DFT results

clean TiN (100) facet, reaction RuCpEt(CO)2 → Ru(C5H5)(CO)2* + Et* (RuCpEt(CO)2 = dicarbonyl(cyclopentadienyl)(ethyl)ruthenium) at a full inhibitor layer of butanethiol (bound by BuSH → C4H9S* + ½ H2; 5.6 per nm²), A = 1.78 nm², P = 10 Pa by transition-state theory on rev-vdW-DF2//r2SCAN+rVV10 (remark: not checked against measurements; from a constrained structure, not a true saddle; its electronic state is in doubt; the final products' energy is unknown; the reference layer relaxed to a lower form; with estimated vibrations) → log10 of the net rate per site in s⁻¹, ignoring competing reactions (150 °C) -65.4, log10 of the net rate per site in s⁻¹, ignoring competing reactions (250 °C) -53.0, log10 of the net rate per site in s⁻¹, ignoring competing reactions (350 °C) -44.5
bare W(110), reaction Hf(NMe2)4 → C8H23HfN4* + H* (by C-H scission; Hf(NMe2)4 = tetrakis(dimethylamido)hafnium) at a full inhibitor layer of (dimethylamino)dimethyl(3,3,3-trifluoropropyl)silane (bound by SiMe2(C2H4CF3)(NMe2) → SiC6H13NF3* + CH3*; 1.3 per nm²), less one molecule per cell,, 1.48 nm² cell, gas at 10 Pa by transition-state theory on optB88-vdW//r2SCAN+rVV10 (remark: not checked against measurements; with estimated vibrations) → log10 of the net rate per site in s⁻¹, ignoring competing reactions (150 °C) 4.1, log10 of the net rate per site in s⁻¹, ignoring competing reactions (250 °C) 4.1, log10 of the net rate per site in s⁻¹, ignoring competing reactions (350 °C) 4.0
amorphous HfO2 surface with an OH density of 6.7 nm⁻², reaction O-H* + Hf(NMe2)4 → O-Hf(NMe2)3* + HNMe2 (Hf(NMe2)4 = tetrakis(dimethylamido)hafnium) at a full inhibitor layer of p-toluidine (bound by toluidine + OH* → C7H8N* + H2O; 4.2 per nm²), A = 1.19 nm², P = 10 Pa by transition-state theory on ωB97M-V//r2SCAN+rVV10 (remark: not checked against measurements; from a constrained structure, not a true saddle; one patch of a glass that a learned potential made; with estimated vibrations) → log10 of the rate constant of the reaction from the adsorbed state in s⁻¹ (250 °C) -45.0
bare Ru(0001), reaction HfCp(NMe2)3 → C11H22HfN3* + H* (by C-H scission; HfCp(NMe2)3 = (cyclopentadienyl)tris(dimethylamido)hafnium) at a full inhibitor layer of (dimethylamino)dimethyl(octyl)silane (bound by SiMe2(nOct)(NMe2) → SiC12H28N* + ½ H2; 1.9 per nm²), less one molecule per cell,, 1.57 nm² cell, gas at 10 Pa by transition-state theory on r2SCAN+rVV10 (remark: not checked against measurements; assumes that the H is carried off; the reference layer relaxed to a lower form; with estimated vibrations) → log10 of the net rate per site in s⁻¹, ignoring competing reactions (150 °C) -2.2, log10 of the net rate per site in s⁻¹, ignoring competing reactions (250 °C) -2.4, log10 of the net rate per site in s⁻¹, ignoring competing reactions (350 °C) -3.1